DFT results

SevenNet-l3i5+D3(BJ) (machine-learned potential) run on ordered Hg0.5Cd0.5Se (P63mc) finished: bulk modulus B0 = 48 GPa
GGA-PBEsol run on rocksalt BaO finished: bulk modulus B0 = 78 GPa [measured: bulk modulus = 75.4 GPa (rock salt, 298 K, adiabatic, Hill average of single-crystal constants, ultrasonic pulse)]
MACE-MPA-0 (machine-learned potential) run on YScLa2O6 (P21/c) finished: bulk modulus B0 = 146 GPa
MACE-MPA-0 (machine-learned potential) run on Ir3Co5Si8 (Cm) finished: bulk modulus B0 = 178 GPa
PET-OMat-S (machine-learned potential) run on GaAlAs2 (Pmc21) finished: bulk modulus B0 = 63 GPa
r²SCAN run on wurtzite GaAs finished: bulk modulus B0 = 72 GPa [measured: GaAs (F-43m): bulk modulus = 75.5 GPa]
MACE-MPA-0 (machine-learned potential) run on AgCuAl2 (P4/mmm) finished: bulk modulus B0 = 98 GPa
SevenNet-l3i5+D3(BJ) (machine-learned potential) run on ordered AlP0.4As0.4Sb0.2 (Imm2) finished: bulk modulus B0 = 72 GPa
DFT-LDA run on In3P2Sb (P3m1) finished: bulk modulus B0 = 60 GPa
r²SCAN run on YAl3N4 (Pm-3m) finished: bulk modulus B0 = 219 GPa
EAM (force field) run on AgCu2Co (P-6m2) finished: bulk modulus B0 = 121 GPa
GGA-PBE run on rocksalt TiC finished: bulk modulus B0 = 254 GPa [measured: bulk modulus = 242 GPa (NaCl structure, from elastic constants)]